Calculated properties

Crystal, System, Theory, Remark, Length of the shortest platinum–platinum bond [angstrom], Longest Pt–Pt bond length [angstrom], Bond length between surface Pt and adsorbate Si [angstrom]
adsorbate-free Pt (111) facet, "surface Pt atom (bonded to 9 Pt, and to Si of the adsorbate; 0.1 Å above the adsorbate-free surface's top heavy atom; one of 2 alike) beside reacted SiH3(NiPr2) (split into C6H14NSi (on Pt) and 3 × H (on Pt)), θ = 0.94 nm⁻²", r2SCAN+rVV10, other products may be lower, 2.72, 2.96, 2.28